Calculated properties

bare TiO2 anatase (101) surface, surface Ti atom (bonded to 5 O, and to C of the adsorbate; 0.7 Å below the adsorbate-free surface's top heavy atom; one of 2 alike) beside intact adsorbed MgCp2, surface coverage 0.86 nm⁻² / r2SCAN ΔSCF on r2SCAN+rVV10 geometries (remark: its lab check passed, but had no case like this; partly dissociated, with a bond stretched by over 18%; less sure, as electrons probably drifted into a level that the hole pulls down; less sure for a transition metal in a compound) / Ti 2p3/2 chemical shift referenced to the substrate's own Ti 2p3/2 line -0.47 eV / final-state (screening) contribution to the Ti 2p3/2 binding energy shift from the substrate line -0.28 eV